Calculated properties

Formula	Space group	Theory	Curie Weiss temperature [K]
monoclinic AgO4Te	P21/c	r²SCAN	-109
monoclinic Cl3MoS	C2/c	r2SCAN+U+rVV10	-1160
BiCrNbO6	Cmm2	r2SCAN+U	-40
trigonal MnO6TeTl2	P-31c	r2SCAN+U+rVV10	-19